DFT results

| compound | symmetry | system | method | result |
|---|---|---|---|---|
| niobium oxyphosphate | Pna2_1 | - | r2SCAN | mean on site force constant (Nb) 521 N/m; mean on site force constant (P) 983 N/m; mean on site force constant (O) 329 N/m |
| Ge2Li4N6Sr3 | C2/m | holes in the valence band | r²SCAN with spin–orbit coupling | Seebeck coefficient at 900 K (doping 1e+18 per cm³) 745 μV/K; Seebeck coefficient at 900 K (doping 1e+19 per cm³) 547 μV/K; Seebeck coefficient at 900 K (doping 1e+20 per cm³) 350 μV/K; Seebeck coefficient at 900 K (doping 1e+21 per cm³) 166 μV/K |
| Cu2MgO3 | Pmmn | at a temperature of 600 K | r2SCAN | frequency below which heat is carried (50%) 65 cm-1; frequency below which heat is carried (90%) 251 cm-1 |
| Ag3CuS2 | I4_1/a | - | r2SCAN | static dielectric constant 16.4 |
| CFNSSn | Pnma | - | r²SCAN+rVV10 | isochoric specific heat at 298 K 0.511 J/(g K) |
| F8SrY2 | C2/m | conduction-band electrons | r²SCAN with spin–orbit coupling | Seebeck coefficient at 900 K (doping 1e+18 per cm³) -661 μV/K; Seebeck coefficient at 900 K (doping 1e+19 per cm³) -463 μV/K; Seebeck coefficient at 900 K (doping 1e+20 per cm³) -270 μV/K; Seebeck coefficient at 900 K (doping 1e+21 per cm³) -112 μV/K |
| FeSb3(PO4)6 | R3 | - | HSE06 | electronic permittivity 2.77; refractive index 1.66; birefringence 0.013; reflectance below the gap 0.062; electronic polarisability 39.4 Å³ per formula unit |
| AgO3Te | P2_1/m | - | r2SCAN | static dielectric constant 24.8 |